Simulation summary

* bare rutile-phase TiO2 (110) substrate, surface Ti atom (bonded to 5 O, and to N of the adsorbate; 1.2 Å below the adsorbate-free surface's top heavy atom; one of 2 alike) beside reacted Hf(NMe2)4 (split into C6H18HfN3 (on O and Ti) and C2H6N (on Ti)), surface coverage 0.87 nm⁻²: r2SCAN on r2SCAN+rVV10 geometries (remark: other products may be lower) Q_Bader of Ti (ground state) 2.30 e, spread of the Ti 2p3/2 initial-state shifts across like atoms (highest minus lowest) 0.06 eV